| crystal | functional | result |
|---|---|---|
| CN/Si3/Br under 2% tensile strain at an electron density of 2×10¹³ cm⁻² | VASP (PBE, rigid bands) | electric-field-induced change in Eg -54 meV |
| H\|Si2\|CH3 at −1% strain with 15×10¹² holes per cm² | VASP (PBE, rigid bands) | electric-field-induced change in Eg -11 meV; applied gate bias -1.28 V; capacitive effective thickness 1.69 nm |